* Si6CN7 [P3], far pair: DFT (PBEsol) (remark: doubtful: the moment doesn't fit the electron count, so bands are partly filled on this k-mesh) net spin magnetization integrated over the cell 1.5 μ_B, largest single-site spin moment (m$_{max}$) 0.356 μ_B
* monoclinic BiNa$_{3}$O$_{4}$ [P2/c, monoclinic], Ge$_{\mathrm{Bi}}$ defect, 1 of 4 replaced: DFT (PBEsol) net spin magnetization integrated over the cell 0.999 μ_B, largest single-site spin moment (m$_{max}$) 0.378 μ_B
* InSc3Al2N6 [P3m1], Hg substituting for Sc (site 2 of 3), 1 in 9: DFT-LDA net spin magnetization integrated over the cell 0.916 μ_B, largest single-site spin moment (m$_{max}$) 0.145 μ_B
* Li2BaMgAsPO8 [P3], Hg substituting for Li (site 1 of 2), 16.7% Hg: DFT (PBE) net spin magnetization integrated over the cell 0.996 μ_B, largest single-site spin moment (m$_{max}$) 0.181 μ_B